Calculated properties

formula; theory; remark; result
Fm-3m TiC(100) on Pa-3 MgSe2(100); r2SCAN+rVV10; -; "minimum atom–atom distance between film and substrate 2.08 angstrom; interfacial dipole shift -0.67 eV"
IrO2(101)/PbS(110) interface; r2SCAN+rVV10; -; "minimum atom–atom distance between film and substrate 2.30 angstrom; interfacial dipole shift 1.04 eV"
MoN(11-20)/Mg(0001) interface; r2SCAN+rVV10; -; "separation work 2.31 J/m^2; minimum atom–atom distance between film and substrate 2.11 angstrom; V_CPD 0.19 eV"
CaPb3 on AlSb(001); r²SCAN; -; γ_int 0.03 J/m^2
ZnSiAs2(100)/ZnGeAs2(100) interface, fit 3; r2SCAN+rVV10 with dielectric-dependent hybrid r2SCAN band edges; not checked against measurements; "valence-band offset (film minus the substrate) -0.28 eV; conduction-band offset (film minus the substrate) 0.52 eV"
Ge0.2Zr0.8O2/4H-SiC gate stack; r2SCAN with hybrid band edges; a learned potential made the glass; VBO (barrier for holes) 2.015 eV
largely disordered AlSc on amorphous Al2O3 with 4.5 O/nm² between them; r2SCAN with HSE06 band edges; "a learned potential made the glass; doubtful"; hole barrier height 5.314 eV
Al0.4375Ga0.5625As/In0.4375Ga0.5625P on GaAs(001); HSE06 + SOC; -; "conduction-band offset (second layer minus the first layer) -0.182 eV; valence-band offset (first layer minus the second layer) 0.221 eV; computed band gap of the first layer 1.916 eV; computed band gap of the second layer 1.955 eV"
Os(0001) on LiAlO2(100) (γ-LiAlO2 structure); r2SCAN+rVV10 with HSE06 band edges; -; electron barrier height 2.78 eV
Li on ZnO(000-1); r²SCAN; -; γ_int -6.44 J/m^2
ZrSSe/PtSe2 vdW heterojunction; r2SCAN+rVV10; -; "interface binding energy 14.65 meV/Å^2; interfacial distance 3.391 angstrom; dipole-induced potential step at the interface 0.077 eV"
TiSe(10-10)/Si(111) interface; r2SCAN+rVV10; -; minimum atom–atom distance between film and substrate 2.41 angstrom
Nb2Se3 on β-Ga2O3(100); r2SCAN with HSE06 band edges; this method failed its lab check; "electron barrier height 1.74 eV; hole barrier height 2.44 eV"
P63/mmc Hf(0001) on Cmcm InVO4(010); r2SCAN+rVV10; -; "minimum atom–atom distance between film and substrate 2.05 angstrom; interfacial dipole shift -1.80 eV"
Bi(0001)/GeS2(001); r2SCAN+rVV10 with HSE06 band edges; this method failed a lab check: a barrier's change between two metals on one substrate; "electron barrier height 0.52 eV; hole barrier height 2.94 eV"
Ta(110)/ε-TaN-type TaN(10−11); r2SCAN+rVV10; -; film–substrate separation 1.43 angstrom